Simulation summary

## intermetallic Pd2In3 (P-3m1, trigonal), Zn-on-In substitution (ZnIn) (11-fold site), substituted fraction x = 1/18
DFT (PBEsol) results
remark: doubtful: it includes the strain energy of another functional's geometry
substitution energy: 0.3 eV

## Ga2O3 (gallium oxide), (100)-oriented film, with a thickness of about 12 Å
HSE06@PBE results
calculated smallest direct gap: 3.968 eV